{"formula": "a 5-layer stack of WSe2 in AbA BcB CaC AbA CaC stacking", "case": "sites lettered from the bottom, anions in capitals", "xc": "LDA", "remark": "not checked against measurements", "lattice parameter fixed to that of the isolated monolayer [Å]": 3.252, "electrostatic potential of the top vacuum region relative to the bottom one [mV]": -131.5, "out-of-plane dipole moment per unit area P_2D (positive upward) [pC/m]": -1.164}
{"formula": "AbA-BcB-CbC-BaB-stacked 4-layer MoS₂", "case": "stacking sequence read from the bottom up, capital letters denote anions", "xc": "LDA", "remark": "not checked against measurements", "lattice parameter fixed to that of the isolated monolayer [Å]": 3.120, "electrostatic potential of the top vacuum region relative to the bottom one [mV]": -167.3, "out-of-plane dipole moment per unit area P_2D (positive upward) [pC/m]": -1.481}
{"formula": "4-layer WS₂ with AbA BcB CaC AcA stacking", "case": "stacking sequence read from the bottom up, capital letters denote anions", "xc": "optB86b-vdW", "remark": "not checked against measurements", "lattice parameter fixed to that of the isolated monolayer [Å]": 3.168, "binding energy per interface between layers [meV Å⁻²]": 25.16, "electrostatic potential of the top vacuum region relative to the bottom one [mV]": -115.6, "out-of-plane dipole moment per unit area P_2D (positive upward) [pC/m]": -1.024}
{"formula": "an antiparallel bilayer of MoSe2 sliding from AbA BaB to AbA CbC stacking", "case": "sites lettered from the bottom, anions in capitals", "xc": "rev-vdW-DF2", "remark": "not checked against measurements", "lattice parameter fixed to that of the isolated monolayer [Å]": 3.294}
{"formula": "a parallel bilayer of H-MoTe2 sliding from AbA BcB to AbA CaC stacking", "case": "at -4% biaxial strain, sites lettered from the bottom, anions in capitals", "xc": "r²SCAN+rVV10", "remark": "not checked against measurements", "lattice constant (fixed at the monolayer value under this strain) [Å]": 3.395, "change in the vacuum-to-vacuum electric potential difference, top minus bottom [mV]": 63.2, "switchable 2D polarisation (half the magnitude of the change in vertical dipole per unit area) [pC/m]": 0.280, "interlayer adhesion energy [meV Å⁻²]": 22.08, "sliding barrier ΔE [meV per unit cell]": 14.79, "interlayer slip barrier per unit interface area [meV Å⁻²]": 1.482}
{"formula": "4-layer stack of BN in Ab Ca Bc Cb stacking", "case": "stacking sequence read from the bottom up, capital letters denote anions", "xc": "rev-vdW-DF2", "remark": "not checked against measurements", "lattice parameter fixed to that of the isolated monolayer [Å]": 2.509, "binding energy per interface between layers [meV Å⁻²]": 21.10, "electrostatic potential of the top vacuum region relative to the bottom one [mV]": -278.9, "out-of-plane dipole moment per unit area P_2D (positive upward) [pC/m]": -2.469}
{"formula": "sliding α-In₂Se₃ vdW bilayer (outer cation planes fourfold coordinated, initial stacking AbBcA BaCcB, final stacking AbBcA CbAaC)", "case": "anion sites in capitals, lowest plane first, at a biaxial strain of -1%", "xc": "optB86b-vdW", "remark": "not checked against measurements; a layer's own planes slip at some shifts, so it may keep its form only by symmetry", "lattice constant (fixed at the monolayer value under this strain) [Å]": 4.007, "change in the vacuum-to-vacuum electric potential difference, top minus bottom [mV]": -58.7, "switchable 2D polarisation (half the magnitude of the change in vertical dipole per unit area) [pC/m]": 0.260}
{"formula": "bilayer of α-In2Se3-type Ga2Se3 (fourfold side up) on α-In2Se3-type Ga2Se3 (fourfold side down) sliding from AbBcA BaCcB to AbBcA CbAaC stacking", "case": "stacking sequence read from the bottom up, capital letters denote anions", "xc": "r²SCAN+rVV10", "remark": "not checked against measurements", "lattice parameter fixed to that of the isolated monolayer [Å]": 3.776, "magnitude of the electrostatic potential step across a lone α-In2Se3-type Ga2Se3 layer on this lattice [V]": 1.285, "change in the vacuum-to-vacuum electric potential difference, top minus bottom [mV]": -75.5, "switchable 2D polarisation (half the magnitude of the change in vertical dipole per unit area) [pC/m]": 0.334, "interlayer adhesion energy [meV Å⁻²]": 16.75, "2D elastic stiffness c11 (single layer) [N/m]": 100.3}
{"formula": "a stack of MoSe2, MoSe2 and WSe2 (bottom to top) in AbA BaB CbC stacking", "case": "sites lettered from the bottom, anions in capitals, strained to a common lattice", "xc": "r²SCAN+rVV10", "remark": "not checked against measurements", "unit cell length a [Å]": 3.303, "ε_biax(MoSe₂ layer) [%]": 0.01, "ε_biax(WSe₂ layer) [%]": -0.02, "binding energy per interface between layers [meV Å⁻²]": 21.84, "electrostatic potential of the top vacuum region relative to the bottom one [mV]": 84.2, "out-of-plane dipole moment per unit area P_2D (positive upward) [pC/m]": 0.746}
{"formula": "antiparallel bilayer of InSe sliding from AbbA BaaB to AbbA CbbC stacking", "case": "stacking sequence read from the bottom up, capital letters denote anions", "xc": "rev-vdW-DF2", "remark": "not checked against measurements", "lattice parameter fixed to that of the isolated monolayer [Å]": 4.035}